Within PET-MAD, harmonic, on a structure that the potential relaxed and DFT didn't, monoclinic CuHgSCl in P2/m, no. 10 is found to have a lowest Γ-point optical phonon frequency from a machine-learned potential (negative if imaginary) of 25 cm^-1, a maximum phonon frequency at Γ from a machine-learned interatomic potential (no NAC) of 343 cm^-1, a MLIP-predicted frequency of the softest cell-doubling mode (negative for an unstable mode) of 16 cm^-1, a most negative phonon frequency (MLIP, 0 if no imaginary modes) of 0 cm^-1, a MLIP maximum phonon frequency of 346 cm^-1 and an average phonon frequency from a machine-learning interatomic potential of 147 cm^-1.
triclinic TlGe₂SbSe₆ in P1, no. 1 (element: Tl) was studied in a learned potential, harmonic, on a structure that the potential relaxed and DFT didn't, where its lowest Γ-point optical phonon frequency from a machine-learned potential (negative if imaginary) equals 26 cm^-1, its maximum phonon frequency at Γ from a machine-learned interatomic potential (no NAC) equals 310 cm^-1, its MLIP-predicted frequency of the softest cell-doubling mode (negative for an unstable mode) equals 8 cm^-1, its most negative phonon frequency (MLIP, 0 if no imaginary modes) equals 0 cm^-1, its MLIP maximum phonon frequency equals 320 cm^-1 and its average phonon frequency from a machine-learning interatomic potential equals 137 cm^-1.
Within a learned potential, harmonic, on a structure that the potential relaxed and DFT didn't, Ca3CoAlO6 in R-3c (element: Ca) is found to have a lowest Γ-point optical phonon frequency from a machine-learned potential (negative if imaginary) of 183 cm^-1, a maximum phonon frequency at Γ from a machine-learned interatomic potential (no NAC) of 701 cm^-1, a MLIP-predicted frequency of the softest cell-doubling mode (negative for an unstable mode) of 111 cm^-1, a most negative phonon frequency (MLIP, 0 if no imaginary modes) of 0 cm^-1, a MLIP maximum phonon frequency of 728 cm^-1 and an average phonon frequency from a machine-learning interatomic potential of 378 cm^-1.
Within PET-MAD, harmonic (on a structure that the potential relaxed and DFT didn't), BaCu in P63/mmc (element: Ba) is found to have a lowest Γ-point optical phonon frequency from a machine-learned potential (negative if imaginary) of 14 cm^-1, a maximum phonon frequency at Γ from a machine-learned interatomic potential (no NAC) of 137 cm^-1, a MLIP-predicted frequency of the softest cell-doubling mode (negative for an unstable mode) of 9 cm^-1, a most negative phonon frequency (MLIP, 0 if no imaginary modes) of 0 cm^-1, a MLIP maximum phonon frequency of 147 cm^-1 and an average phonon frequency from a machine-learning interatomic potential of 88 cm^-1.
Within a learned potential, harmonic, on a structure that the potential relaxed and DFT didn't, orthorhombic Gd₂OsIrH₄ in Amm2, no. 38 (element: H) is found to have a lowest Γ-point optical phonon frequency from a machine-learned potential (negative if imaginary) of 99 cm^-1, a maximum phonon frequency at Γ from a machine-learned interatomic potential (no NAC) of 1755 cm^-1, a MLIP-predicted frequency of the softest cell-doubling mode (negative for an unstable mode) of 50 cm^-1, a most negative phonon frequency (MLIP, 0 if no imaginary modes) of 0 cm^-1, a MLIP maximum phonon frequency of 1766 cm^-1 and an average phonon frequency from a machine-learning interatomic potential of 642 cm^-1.
Within a learned potential, harmonic, on a structure that the potential relaxed and DFT didn't, orthorhombic ZrSeO₃F₂ in Pnma, no. 62 is found to have a lowest Γ-point optical phonon frequency from a machine-learned potential (negative if imaginary) of 34 cm^-1, a maximum phonon frequency at Γ from a machine-learned interatomic potential (no NAC) of 943 cm^-1, a MLIP-predicted frequency of the softest cell-doubling mode (negative for an unstable mode) of 27 cm^-1, a MLIP maximum phonon frequency of 975 cm^-1, an upper-to-lower edge frequency ratio of the lowest phonon band gap (machine-learning potential, 1 if no gap) of 1.24 and a ZPE (MLIP) of 66.3 meV per atom.
orthorhombic KC₂N₃ in Cmcm, no. 63 was studied in a learned potential, harmonic, on a structure that the potential relaxed and DFT didn't, where its lowest Γ-point optical phonon frequency from a machine-learned potential (negative if imaginary) equals 44 cm^-1, its maximum phonon frequency at Γ from a machine-learned interatomic potential (no NAC) equals 1615 cm^-1, its MLIP-predicted frequency of the softest cell-doubling mode (negative for an unstable mode) equals 10 cm^-1, its most negative phonon frequency (MLIP, 0 if no imaginary modes) equals -23 cm^-1 and its MLIP maximum phonon frequency equals 1615 cm^-1.
Within a learned potential, harmonic, on a structure that the potential relaxed and DFT didn't, orthorhombic Ta₂FeNiH₆ in Amm2, no. 38 (element: H) is found to have a lowest Γ-point optical phonon frequency from a machine-learned potential (negative if imaginary) of 84 cm^-1, a maximum phonon frequency at Γ from a machine-learned interatomic potential (no NAC) of 1613 cm^-1, a MLIP-predicted frequency of the softest cell-doubling mode (negative for an unstable mode) of 47 cm^-1, a most negative phonon frequency (MLIP, 0 if no imaginary modes) of 0 cm^-1, a MLIP maximum phonon frequency of 1614 cm^-1 and an average phonon frequency from a machine-learning interatomic potential of 726 cm^-1.
Within a learned potential, harmonic, on a structure that the potential relaxed and DFT didn't, Hf3Co3Sb4 in I-43d (element: Sb) is found to have a lowest Γ-point optical phonon frequency from a machine-learned potential (negative if imaginary) of -45 cm^-1, a maximum phonon frequency at Γ from a machine-learned interatomic potential (no NAC) of 289 cm^-1, a MLIP-predicted frequency of the softest cell-doubling mode (negative for an unstable mode) of -28 cm^-1, a most negative phonon frequency (MLIP, 0 if no imaginary modes) of -45 cm^-1 and a MLIP maximum phonon frequency of 289 cm^-1.
Within PET-OMAD, harmonic (on a structure that the potential relaxed and DFT didn't), CuBe2InTe4 in I-42m is found to have a lowest Γ-point optical phonon frequency from a machine-learned potential (negative if imaginary) of 68 cm^-1, a maximum phonon frequency at Γ from a machine-learned interatomic potential (no NAC) of 449 cm^-1, a MLIP-predicted frequency of the softest cell-doubling mode (negative for an unstable mode) of 43 cm^-1, a most negative phonon frequency (MLIP, 0 if no imaginary modes) of 0 cm^-1, a MLIP maximum phonon frequency of 459 cm^-1 and an average phonon frequency from a machine-learning interatomic potential of 190 cm^-1.
orthorhombic ordered Zr₀.₂₅Ti₀.₇₅H in Pmmm, no. 47 (element: H) was studied in a learned potential, harmonic, on a structure that the potential relaxed and DFT didn't, where its lowest Γ-point optical phonon frequency from a machine-learned potential (negative if imaginary) equals 109 cm^-1, its maximum phonon frequency at Γ from a machine-learned interatomic potential (no NAC) equals 1445 cm^-1, its MLIP-predicted frequency of the softest cell-doubling mode (negative for an unstable mode) equals 63 cm^-1, its most negative phonon frequency (MLIP, 0 if no imaginary modes) equals 0 cm^-1, its MLIP maximum phonon frequency equals 1450 cm^-1 and its average phonon frequency from a machine-learning interatomic potential equals 759 cm^-1.
monoclinic H₅IO₃ in P2₁, no. 4 (element: I) was studied in a learned potential, harmonic, on a structure that the potential relaxed and DFT didn't, where its lowest Γ-point optical phonon frequency from a machine-learned potential (negative if imaginary) equals 61 cm^-1, its maximum phonon frequency at Γ from a machine-learned interatomic potential (no NAC) equals 3615 cm^-1, its MLIP-predicted frequency of the softest cell-doubling mode (negative for an unstable mode) equals 29 cm^-1 and its MLIP maximum phonon frequency equals 3641 cm^-1.